Computed values

crystal; space group; theory; mixing enthalpy with respect to Cmc21 Ag₂GeS₃ and Cmc21 Ag₂GeTe₃ [meV/atom]
Ag₄Ge₂TeS₅; Cm, no. 8; DFT-HSE06; 13.08